Computed values

MoW2O9 (P4/mmm, #123) by DFT-LDA -> average DOS within approximately ±0.4 eV of the Fermi level 0.134 states/eV per atom
VTi3O8 (P-4m2, #115), uniaxial strain ε = +1.6% along [001] by LDA+U (remark: doubtful) -> average DOS within approximately ±0.4 eV of the Fermi level 0.218 states/eV per atom, spin polarization near the Fermi level 99.91 %
Ge2BiSb3Te8 (C222, #21) by revPBE -> average DOS within approximately ±0.4 eV of the Fermi level 0.359 states/eV per atom
CdMn5Se (P4/mmm, #123), biaxially strained by +1.6% in the (001) plane by GGA-PBEsol -> average DOS within approximately ±0.4 eV of the Fermi level 0.837 states/eV per atom, largest local magnetic moment (spin contribution) 3.238 Bohr magnetons, strain energy per atom 3.866 meV atom⁻¹, avg. in-plane stress (+ = tension) 2.673 GPa
NiCo3Si8 (Cmmm, #65), uniaxial strain ε = +1% along [010] by GGA-PBEsol -> average DOS within approximately ±0.4 eV of the Fermi level 0.259 states/eV per atom, strain energy per atom 0.493 meV atom⁻¹, stress along the uniaxial loading direction (positive for tension) 1.371 GPa
VSe2 (P-3m1) by r²SCAN+rVV10 -> average DOS within approximately ±0.4 eV of the Fermi level 0.501 states/eV per atom, largest local magnetic moment (spin contribution) 1.071 Bohr magnetons
SnVSe4 (P-3m1, #164), uniaxial strain ε = -1% along [11-20] by PBE+D3(BJ) -> average DOS within approximately ±0.4 eV of the Fermi level 0.479 states/eV per atom, spin polarization near the Fermi level 68.37 %, largest local magnetic moment (spin contribution) 1.318 Bohr magnetons, strain energy per atom 0.530 meV atom⁻¹, stress along the uniaxial loading direction (positive for tension) -0.832 GPa
VNb3C3Si (P3m1, #156), uniaxial strain ε = -3% along [1-100] by r²SCAN+rVV10 -> average DOS within approximately ±0.4 eV of the Fermi level 0.479 states/eV per atom
Co3Ni2Si10 (R-3m), -2% uniaxial strain along [1-100] by r²SCAN+rVV10 -> average DOS within approximately ±0.4 eV of the Fermi level 0.209 states/eV per atom
Hf2TiNbN4 (Cmmm) by GGA-PBE -> average DOS within approximately ±0.4 eV of the Fermi level 0.412 states/eV per atom, total-energy difference E − E(ordered P2/m) 5.229 meV atom⁻¹
NbHf2TiO8 (P2, #3), uniaxial strain ε = +1.5% along [010] by vdW-DF-cx (remark: doubtful: the average over energy may be far from the value at the Fermi level itself, and can even change the other way) -> average DOS within approximately ±0.4 eV of the Fermi level 0.329 states/eV per atom, spin polarization near the Fermi level 50.69 %
PdSe (P4_2/m, #84) by SCAN -> average DOS within approximately ±0.4 eV of the Fermi level 0.139 states/eV per atom
AlB2N3 (P-6m2) by revPBE+D3(BJ) -> average DOS within approximately ±0.4 eV of the Fermi level 0.082 states/eV per atom
Sn4La3 (Cmcm, #63), uniaxial strain ε = -1.5% along [010] by PBE+D3(BJ) -> average DOS within approximately ±0.4 eV of the Fermi level 0.502 states/eV per atom
Fe4TeSO12 (Cmmm) by GGA-PBEsol -> average DOS within approximately ±0.4 eV of the Fermi level 0.512 states/eV per atom, spin polarization near the Fermi level -49.51 %, largest local magnetic moment (spin contribution) 2.396 Bohr magnetons
Sn3SiGe2N6 (C2/m, #12) by GGA-PBEsol -> average DOS within approximately ±0.4 eV of the Fermi level 0.120 states/eV per atom